First-principles data

## amorphous multicomponent oxide with In, Ga and Zn cations in a mole ratio of 1:2:1, O atom (bonded to 2 In and 1 Zn; to 3 In and 1 Zn without the defect; 3.76 Å from the defect) at interstitial H (charge -1; as a hydroxyl; nearest metals In at 2.6 Å, In at 2.6 Å, Ga at 2.7 Å, Ga at 2.8 Å and Ga at 3.0 Å)
LAK on r2SCAN geometries results
remark: such values missed their lab check; a learned potential made the glass; metals trap two of the electrons, and in HSE06 such forms are almost never as stable as charge +1; includes a lasting rearrangement of the glass
quadrupole coupling C_Q of ¹⁷O: 5.03 MHz

## reaction Ti(N(CH3)2)3(Cp)* → Ti(N(CH3)2)3* + (Cp)* on Si-terminated C49-TiSi2(021) (axes a < c < b)
RPBE//rev-vdW-DF2 results
remark: only an estimate, as no saddle converged
energy of the transition state relative to the gas-phase reactant: 1.72 eV

## the reactant complex of the gas-phase abstraction Ir(EtCp)(CO)2 + CH3 → Ir(cyclo[C(CH2CH2)CHCHCHCH])(CO)2 + CH4, doublet
ωB97X-D3(BJ) results
C-H distance (bond that the reaction breaks): 1.10 Å
C-H Mayer bond order (bond that the reaction breaks): 0.96
C-H distance (bond that the reaction forms): 3.20 Å
C-H Mayer bond order (bond that the reaction forms): 0.00

## gaseous IrS3, name: iridium trisulfide
binary-encounter-Bethe (BEB) theory on G0W0 levels//ωB97X-D3(BJ) results
remark: not checked against measurements; spin-contaminated
total electron-impact ionization cross section at 70 eV: 17.3 Å²
total electron-impact ionization cross section at 100 eV: 16.4 Å²
total electron-impact ionization cross section at 200 eV: 12.5 Å²
total electron-impact ionization cross section at 500 eV: 7.12 Å²
total electron-impact ionization cross section at 1000 eV: 4.26 Å²

## non-crystalline In-Zn oxide of metal composition In:Zn = 2:1, O atom (neighbours In at 2.11 Å (which has 5 O), In at 2.17 Å (6 O), In at 2.26 Å (5 O), Zn at 2.27 Å (5 O)), pristine, quenched model 5
HSE06 ΔSCF on r2SCAN geometries results
remark: not checked against measurements; a learned potential made the glass
core-level O 1s binding-energy shift (relative to its element's mean in the defect-free film): -0.21 eV

## clean Al(111), reaction CoCp2 → Co(C5H5)* + C5H5* (dissociative adsorption), surface cell area 1.10 nm²
RPBE//r2SCAN+rVV10 results
remark: not checked against measurements
adsorption energy before reaction (negative if bound): -0.03 eV
reaction energy (from the separated reactants to the product): -0.38 eV
reaction energy (from the separated reactants to the product, at the best site found): -0.76 eV

## zinc blende Al<sub>0.75</sub>Sc<sub>0.25</sub>N co-doped with 8.33% Zn and 8.33% Zr on the cation sites, stress-free, Al<sub>28</sub>Sc<sub>12</sub>Zr<sub>4</sub>Zn<sub>4</sub>N<sub>48</sub> SQS supercell, one configuration
DFT-LDA results
remark: not checked against measurements
lattice constant a: 4.520 Å

## cubic RuSi (Pm-3m), yttrium diffusion via vacancies, Si-site substitutional–vacancy pair, vacancy also on the Si site
RPBE on r2SCAN geometries results
remark: not checked against measurements
solute-vacancy binding energy (positive if they attract): 0.07 eV

## α-quartz SiO<sub>2</sub> (P3<sub>2</sub>21), P<sub>Si</sub>-Mg<sub>Si</sub> complex, spin magnetic moments of 1 and 0 μB in charge states -2 and -3, respectively
HSE results
remark: one charge is never the lowest (negative U); the pair isn't bound at some charges; an unsure charge correction; one vibration describes it poorly; such values missed their lab check
Huang Rhys factor (charge -2, from the geometry of charge -3): 59
effective phonon energy (charge -2, along the -2/-3 configuration coordinate): 46 meV
Huang Rhys factor (charge -3, from the geometry of charge -2): 45
effective phonon energy (charge -3, along the -2/-3 configuration coordinate): 59 meV
emission width at 0 K (hole capture at charge -3): 0.55 eV

## O-vacancy defect near the interface between GeO<sub>2</sub> and Ge(111), 3.6 Å from interface 1 in a-GeO<sub>2</sub>, coordinated by 2 Ge
HSE results
remark: one site in one model
net spin moment (charge state -2): 0.00 μB
shortest distance across the vacancy, Ge-Ge (charge state -2): 4.46 Å

## CrF<sub>3</sub>(01-12) (5-fold-coordinated site), reaction Cr(acac)* + F* + Hacac(g) → Cr(acac)2* + HF(g) at a top Cr atom (originally bonded to 5 F), surface unit cell of 1.27 nm²
HSE06-D3(BJ)//r2SCAN+rVV10 results
remark: not checked against measurements; a state may be metastable; crowded by its periodic images
reaction energy of the ligand's uptake: -0.27 eV

## non-crystalline In-Zn oxide of metal composition In:Zn = 1:2, O atom (neighbours Zn at 1.97 Å (which has 5 O), Zn at 2.03 Å (4 O), Zn at 2.04 Å (4 O), Zn at 2.06 Å (4 O), Zn at 2.50 Å (5 O); 2.85 Å from the defect) at an O vacancy holding one H (charge -1; as H on metal; the missing O was bonded to 4 Zn; nearest metals Zn at 1.7 Å, Zn at 1.8 Å, Zn at 2.3 Å, Zn at 3.2 Å and Zn at 3.4 Å)
LAK ΔSCF on r2SCAN geometries results
remark: not checked against measurements; a learned potential made the glass; it may ionize in a larger cell; metals trap two of the electrons, and in HSE06 such forms are almost never as stable as charge +1; includes a lasting rearrangement of the glass; without the cell's charged background, about 0.2 eV higher per unit of positive charge
core-level O 1s binding-energy shift (relative to its element's mean in the defect-free film): 0.15 eV

## surface reaction SiH<sub>2</sub>I<sub>2</sub>* → SiH<sub>2</sub>I* + I* on silicon-terminated NbSi<sub>2</sub>(10-12) precovered with 7.8 CH<sub>3</sub>/nm², 1.53 nm² surface supercell
harmonic transition-state theory on optB88-vdW//rev-vdW-DF2 results
remark: the same calculation in rev-vdW-DF2 missed its lab check on clean surfaces' barriers; the surface itself rearranges; an adsorbed state may be short-lived; it may split as it lands; the saddle has no imaginary mode on a rigid slab; the layer rearranges into a higher form than its reference, and a lower one may exist; may include a further rebuilding of the surface; an earlier saddle may be higher
log10 of the forward rate constant in s⁻¹ (200 °C): 1.7
log10 of the forward rate constant in s⁻¹ (300 °C): 3.5
log10 of the forward rate constant in s⁻¹ (400 °C): 4.7

## polar orthorhombic HfO<sub>2</sub> with Sn substituting for 6.25% of the cations, film orientation (001), biaxial strain -2%, one Hf<sub>30</sub>Sn<sub>2</sub>O<sub>64</sub> SQS, switching path: uniform, via Pbcm, oxygen through the cation planes
DFT-LDA results
remark: not checked against measurements
switching barrier: 141.1 meV per formula unit
energy of the reversed state relative to the start, with the dopants left in place: 0.2 meV per formula unit
spontaneous polarization (half the charge switched along c): 68.1 μC/cm²

## 3C-SiC (F-43m) with Cd on 3.12% of the Si sites (1.5×10²¹ cm⁻³), periodic array of neutral dopants, at the undoped r2SCAN lattice, no spin-orbit coupling
HSE06 on r2SCAN geometries results
remark: not checked against measurements
magnetic moment per dopant: 2 μB
magnetic moment on Cd: 0.19 μB
magnetic moment on Cd's neighbors: 0.70 μB

## OsAl (Pm-3m), Sn migration by the vacancy mechanism, on Al's site, paired with a vacancy of Al, rich limits set by the pure elements or spontaneous vacancies, ignoring other compounds
r²SCAN results
remark: this method missed its lab check; an upper bound; diffusion in real samples may be far faster
activation energy of diffusion with equilibrium vacancies (Os-rich): 6.00 eV
activation energy of diffusion with equilibrium vacancies (Al-rich): 6.88 eV

## elementary step Al(CH<sub>3</sub>)F<sub>2</sub>* + * → Al(CH<sub>3</sub>)F* + F* on Rh(100)
RPBE//rev-vdW-DF2 results
activation barrier from the adsorbed reactant: 0.91 eV
energy of the transition state relative to the gas-phase reactant: 0.44 eV

## protolysis of Rh(EtCp)(CO)2 with CH<sub>3</sub>OH in the gas phase, yielding Rh(CH<sub>3</sub>O)(CO)<sub>2</sub> + EtCpH, EtCpH: 1-ethylcyclopentadiene
r2SCAN-D4//ωB97X-D3(BJ) results
remark: the same calculation in ωB97M-V missed its lab check on transition metals' reaction enthalpies
reaction enthalpy at 298 K: 164.1 kJ/mol

## wz-GaN:Sr,Sn with 16.7% Sr and 16.7% Sn as percentages of all cation sites, 0 GPa, Ga<sub>32</sub>Sr<sub>8</sub>Sn<sub>8</sub>N<sub>48</sub> quasirandom supercell, single configuration, one polar domain
r2SCAN+rVV10 results
remark: not checked against measurements; the gap is narrow, which makes responses unsure; linear only in small strains; functionals disagree widely
piezoelectric constant e33: 0.32 C/m²

## magnesium migration along a Σ5 [001](210) symmetric tilt grain boundary of bcc-Mo
GGA-PBEsol results
remark: the same calculation in r2SCAN missed its lab check; may depend on the cell's width
migration barrier of the pair of substitutional Mg and a vacancy on Mo sites (along [001]): 2.36 eV
migration barrier of the pair of substitutional Mg and a vacancy on Mo sites (along [1-20]): 2.89 eV
migration barrier of the Mg interstitial or interstitialcy (along [1-20]): 1.91 eV

## Si2N2O (Cmc21), Al on Si's site next to Al on Si's site, charge +1, spin 3/2, about C1 symmetry, nucleus: Si with 1 O at 1.61 Å and 3 N at 1.71 to 1.74 Å, 1.74 Å from the atom with the most spin, mean of 2 alike
r2SCAN on HSE06 geometries results
remark: the isotropic part lacks core polarization
isotropic ²⁹Si hyperfine coupling a: 9.04 MHz
axial ²⁹Si hyperfine coupling b (A∥ = a + 2b): 0.20 MHz

## amorphous multicomponent oxide with In, Ga and Zn cations in a mole ratio of 1:4:1, O atom (bonded to 3 Ga; 3.65 Å from the defect) at an O vacancy holding two H (charge +2; as one H on metal and a hydroxyl; the missing O was bonded to 1 In, 1 Ga and 1 Zn; nearest metals Ga at 2.1 Å, Zn at 2.2 Å, In at 2.7 Å, Ga at 2.8 Å and Zn at 3.1 Å)
r²SCAN results
remark: such values missed their lab check; a learned potential made the glass
quadrupole coupling C_Q of ¹⁷O: 4.60 MHz
field-gradient asymmetry η: 0.70

## amorphous Al2O3 with 7.2 F per nm², ligand transfer F* + CCl4 → Cl* + CFCl3, which hands Cl to a top Al atom (originally bonded to 2 O and 2 F), 1.11 nm² cell
r2SCAN+rVV10 results
remark: one patch of a glass that a learned potential made; the saddle may be that of another motion; the surface is metastable, as it has a lower form
zero-point correction to the activation barrier (from the adsorbed state): 0.01 eV
zero-point correction to the transition-state energy (relative to the separated reactants): 0.03 eV

## antiferrodistortive SrTiO<sub>3</sub>, point defect Cr<sub>Ti</sub>, spin magnetic moments of 2 and 3 μB in charge states 0 and -1, respectively
DD-r2SCAN results
remark: depends on the cell's size; may include a distortion of the host itself; such values missed their lab check
vertical emission energy if radiative (electron capture at charge 0): 1.19 eV
vertical photoionization energy (electron release from charge -1): 3.44 eV
vertical emission energy if radiative (hole capture at charge -1): 0.31 eV
vertical photoionization energy (hole release from charge 0): 2.56 eV